With optB88-vdW//rev-vdW-DF2, we obtain for the elementary step *Zn(C$_{2}$H$_{5}$) + *RhCl(CO)$_{2}$ → *Zn(C$_{2}$H$_{5}$)Cl + *Rh(CO)$_{2}$ on the Rh(111) surface (remark: the same calculation in rev-vdW-DF2 missed its lab check; no saddle was found on the path; a reactant or product has no intact minimum) a top of the proposed energy profile, referenced to the individually adsorbed reactants of 0.16 eV.
Calculations on the reaction HCl* + O* → OH* + Cl* on Mo(110) with r2SCAN+rVV10//rev-vdW-DF2 (remark: the same calculation in rev-vdW-DF2 missed its lab check; no saddle, as the path falls straight to the products; the top lies below the separated reactants or products) yield a top of the proposed energy profile, referenced to the individually adsorbed reactants of -0.06 eV.